Simulation summary

compound	system	theory	remark	result
polar orthorhombic (Pca21) Hf0.5Zr0.5O2	(101) film at +2% biaxial strain, one quasi-random Hf16Zr16O64 cell, uniform polarization reversal with the polar and spacer layers swapping roles	r2SCAN+rVV10	another path to the same state is lower	volume per cation site (at the transition state) 36.16 Å³; calculated band gap (at the transition state) 5.05 eV
Be and Zr co-doped wurtzite GaN (8.33% and 8.33% of cation sites, respectively)	stress-free, single Ga40Be4Zr4N48 special quasirandom structure, collective polarization reversal through the hexagonal-BN-like intermediate	r2SCAN+rVV10	-	volume per cation site (at the transition state) 22.42 Å³; c/a ratio (at the transition state) 1.444; calculated band gap (at the transition state) 1.87 eV
Be-doped polar orthorhombic Hf0.5Zr0.5O2 (Pca2₁) with Be on 3.12% of cation sites and charge-compensating vacancies on 1.56% of O sites	(001) film, equibiaxial strain -2%, one SQS realization (Zr16Hf15BeO63), lowest unconstrained path found for polarization switching in 32 f.u.	r2SCAN+rVV10	-	volume per cation site (at the transition state) 32.59 Å³; calculated band gap (at the transition state) 4.33 eV
wurtzite Al0.67Sc0.33N co-doped with Zn on 2.08% of cation sites and O on 2.08% of anion sites	stress-free, single Al31Sc16ZnN47O special quasirandom structure, collective polarization reversal through the hexagonal-BN-like intermediate	r2SCAN+rVV10	-	volume per cation site (at the transition state) 22.04 Å³; c/a ratio (at the transition state) 1.294; calculated band gap (at the transition state) 2.07 eV
Y- and V-codoped o-Hf0.5Zr0.5O2 (Pca2₁), Y at 9.38% and V at 9.38% of the cation sublattice	zero external stress, single Hf13Zr13Y3V3O64 SQS cell, concerted ferroelectric switching via tetragonal geometry	r2SCAN+rVV10	the polar phase is strongly distorted	volume per cation site (at the transition state) 33.81 Å³; calculated band gap (at the transition state) 2.46 eV
wurtzite ZnO with Na on 8.33% of the cation sites and Y on 8.33% of the cation sites	stress-free, one quasi-random Zn40Na4Y4O48 cell, uniform polarization reversal through the layered hexagonal structure	r2SCAN+rVV10	-	volume per cation site (at the transition state) 23.68 Å³; c/a ratio (at the transition state) 1.302; calculated band gap (at the transition state) 1.43 eV
rock salt-type AlN:Mg,V (25% Mg, 12.5% V, relative to all cations)	fully relaxed Al30Mg12V6N48 supercell, one special quasi-random structure	r2SCAN+rVV10	-	volume per cation site 17.49 Å³
polar Pca2₁ phase of Hf0.5Zr0.5O2 with 6.25 cat.% Sn	biaxially strained (-2%) (111) film, single Hf15Zr15Sn2O64 SQS, coherent polarization reversal by exchange of the polar and nonpolar spacer layers	r2SCAN+rVV10	-	volume per cation site (at the transition state) 33.36 Å³; calculated band gap (at the transition state) 4.47 eV
(Zn, Zr) co-doped layered hexagonal AlN with 16.7% Zn and 16.7% Zr on the cation sites, layers held flat	Al32Zn8Zr8N48 SQS supercell, one configuration, coherent with wurtzite (0001) at +2% biaxial strain	r2SCAN+rVV10	-	volume per cation site 21.14 Å³; c/a ratio 1.377; mean in-plane stress (positive if tensile) -13.0 GPa
polar orthorhombic (Pca21) ZrO2 with Er on 6.25% of the cation sites and compensating vacancies on 1.56% of the O sites	(111) film at 0% biaxial strain, one quasi-random Zr30Er2O63 cell, lowest unconstrained path found for polarization reversal in 32 formula units	r2SCAN+rVV10	4f levels left out	volume per cation site (at the transition state) 34.18 Å³; calculated band gap (at the transition state) 4.16 eV
polar orthorhombic (Pca21) Hf0.5Zr0.5O2 with Ho on 18.8% of the cation sites and compensating vacancies on 4.69% of the O sites	stress-free, one quasi-random Hf13Zr13Ho6O61 cell	r2SCAN+rVV10	the polar phase is strongly distorted; a more distorted form of the stress-free polar phase is lower	volume per cation site 34.42 Å³; mean polar displacement of the anions from their fluorite sites 0.184 Å
polar orthorhombic (Pca21) ZrO2 with N on 3.12% of the anion sites and H on 3.12% of the anion sites	stress: 0, cell: Zr32O60N2H2, polarization reversal path: lowest found without constraints, formula units switched: 32	r2SCAN+rVV10	-	volume per cation site (at the transition state) 33.92 Å³; calculated band gap (at the transition state) 4.02 eV
rock salt AlN with Li on 8.33% of the cation sites and Ti on 16.7% of the cation sites	stress-free, one quasi-random Al36Ti8Li4N48 cell	r2SCAN+rVV10	-	volume per cation site 17.06 Å³
Na and In co-doped wurtzite ZnO (25% and 25% of cation sites, respectively)	stress-free, one Zn24Na12In12O48 SQS, most favourable unconstrained ferroelectric reversal path identified in a cell of 48 f.u.	r2SCAN+rVV10	-	volume per cation site (at the transition state) 25.26 Å³; c/a ratio (at the transition state) 1.269; calculated band gap (at the transition state) 0.47 eV
polar orthorhombic (Pca21) ZrO2 with Al on 6.25% of the cation sites and H on 3.12% of the anion sites	stress-free, one quasi-random Zr30Al2O62H2 cell, uniform polarization reversal through the tetragonal structure	r2SCAN+rVV10	-	volume per cation site (at the transition state) 33.72 Å³; calculated band gap (at the transition state) 4.29 eV
wurtzite AlN with Hf on 2.08% of the cation sites and C on 2.08% of the anion sites	stress-free, one quasi-random Al47HfCN47 cell, lowest unconstrained path found for polarization reversal in 48 formula units	r2SCAN+rVV10	-	volume per cation site (at the transition state) 21.32 Å³; c/a ratio (at the transition state) 1.603; calculated band gap (at the transition state) 4.11 eV
zinc blende AlN with Li on 12.5% of the cation sites and Ta on 12.5% of the cation sites	stress-free, one quasi-random Al36Li6Ta6N48 cell	r2SCAN+rVV10	-	volume per cation site 21.93 Å³
La- and W-codoped o-Hf0.5Zr0.5O2 (Pca2₁), La at 6.25% and W at 3.12% of the cation sublattice	fully relaxed Zr15Hf14La2WO64 supercell, one special quasi-random structure	r2SCAN+rVV10	-	volume per cation site 34.24 Å³; mean polar displacement of the anions from their fluorite sites 0.278 Å
Zn and Hf co-doped wurtzite Al0.67Sc0.33N (4.17% and 4.17% of cation sites, respectively)	stress-free, one Al28Sc16Hf2Zn2N48 SQS, most favourable unconstrained ferroelectric reversal path identified in a cell of 48 f.u.	r2SCAN+rVV10	-	volume per cation site (at the transition state) 22.40 Å³; c/a ratio (at the transition state) 1.268; calculated band gap (at the transition state) 1.84 eV
Zn and Hf co-doped wurtzite GaN (8.33% and 8.33% of cation sites, respectively)	(0001) film, 0% biaxial strain, Ga40Zn4Hf4N48 SQS cell, homogeneous polarization switching via the h-BN-like structure	r2SCAN+rVV10	-	volume per cation site (at the transition state) 22.47 Å³; c/a ratio (at the transition state) 1.555; calculated band gap (at the transition state) 1.93 eV
tetragonal P42/nmc Hf0.25Zr0.75O2 with Sc substituting 12.5% of the cation sites and charge-compensating vacancies on 3.12% of the O sites	fully relaxed Zr21Hf7Sc4O62 supercell, one special quasi-random structure	r2SCAN+rVV10	-	volume per cation site 32.96 Å³
wurtzite AlN containing 8.33 at.% yttrium relative to total cations	(0001) film, equibiaxial strain +2%, one SQS realization (Al44Y4N48), lowest unconstrained path found for polarization switching in 48 f.u.	r2SCAN+rVV10	-	volume per cation site (at the transition state) 22.59 Å³; c/a ratio (at the transition state) 1.549; calculated band gap (at the transition state) 3.76 eV
B-Gd codoped zincblende AlN with 8.33% and 8.33% of the cations replaced, respectively	fully relaxed Al40B4Gd4N48 supercell, one special quasi-random structure	r2SCAN+rVV10	-	volume per cation site 21.08 Å³
Ca and Ti co-doped wurtzite AlN (8.33% and 8.33% of cation sites, respectively)	(0001) film, -3% biaxial strain, Al40Ca4Ti4N48 SQS cell, homogeneous polarization switching via the h-BN-like structure	r2SCAN+rVV10	-	volume per cation site (at the transition state) 19.51 Å³; c/a ratio (at the transition state) 1.535; calculated band gap (at the transition state) 1.61 eV
Mg and Zr co-doped wurtzite GaN (8.33% and 8.33% of cation sites, respectively)	(0001) film, -2% biaxial strain, Ga40Mg4Zr4N48 SQS cell, homogeneous polarization switching via the h-BN-like structure	r2SCAN+rVV10	-	volume per cation site (at the transition state) 22.66 Å³; c/a ratio (at the transition state) 1.647; calculated band gap (at the transition state) 2.21 eV
N-substituted o-Hf0.5Zr0.5O2 (Pca2₁, polar) with N on 3.12% of anion sites and compensating vacancies on 1.56% of O sites	polar-phase (111) in-plane lattice, ε_∥ = 0%, this phase in its lowest-energy epitaxial orientation, single quasirandom Hf16Zr16O61N2 supercell	r2SCAN+rVV10	-	volume per cation site 33.66 Å³; mean in-plane stress (positive if tensile) 0.5 GPa
Zn-doped polar orthorhombic Hf0.5Zr0.5O2 (Pca2₁) with Zn on 3.12% of cation sites and charge-compensating vacancies on 1.56% of O sites	biaxially strained (0%) (111) film, single Zr16Hf15ZnO63 SQS, coherent polarization reversal by exchange of the polar and nonpolar spacer layers	r2SCAN+rVV10	-	volume per cation site (at the transition state) 33.65 Å³; calculated band gap (at the transition state) 4.27 eV
Ca- and W-codoped o-ZrO2 (Pca2₁), Ca at 3.12% and W at 3.12% of the cation sublattice	stress-free, one Zr30CaWO64 SQS, most favourable unconstrained ferroelectric reversal path identified in a cell of 32 f.u.	r2SCAN+rVV10	-	volume per cation site (at the transition state) 34.25 Å³; calculated band gap (at the transition state) 3.30 eV
Sr-doped polar orthorhombic Hf0.5Zr0.5O2 (Pca2₁) with Sr on 3.12% of cation sites and charge-compensating vacancies on 1.56% of O sites	Zr16Hf15SrO63 SQS (one configuration), (001) film strained biaxially by -3%, collective polarization reversal, anions crossing the cation planes, Pbcm-mediated	r2SCAN+rVV10	-	volume per cation site (at the transition state) 32.42 Å³; calculated band gap (at the transition state) 3.95 eV
(Zn, Ge) co-doped layered hexagonal AlN with 12.5% Zn and 12.5% Ge on the cation sites, layers held flat	fully relaxed Al36Zn6Ge6N48 supercell, one special quasi-random structure	r2SCAN+rVV10	-	volume per cation site 20.10 Å³; c/a ratio 1.289
Sc-doped layered hexagonal Zn0.67Mg0.33O with charge-compensating cation vacancies (Sc on 4.17%, vacancies on 2.08% of cation sites), layers held flat	fully relaxed Zn29Mg16Sc2O48 supercell, one special quasi-random structure	r2SCAN+rVV10	-	volume per cation site 22.33 Å³; c/a ratio 1.254
HfO2 (Pbcn, SG 60) with lanthanum at 6.25% of cation sites, charge neutrality being kept by oxygen vacancies at 1.56% of oxygen sites	polar-phase (111) in-plane lattice, ε_∥ = +2%, this phase in its lowest-energy epitaxial orientation, single quasirandom Hf30La2O63 supercell	r2SCAN+rVV10	-	volume per cation site 36.26 Å³; mean in-plane stress (positive if tensile) 3.3 GPa